DFT-r2SCAN predicts that IrCuZn2 in Pmmn has a principal EFG component Vzz at the Ir site of -5.60 ×10²¹ V/m², an EFG asymmetry parameter η at the Ir site of 0.21, a magnitude of the Ir quadrupole coupling constant of 111 MHz and a max. NQR freq. (Ir) of 55.7 MHz.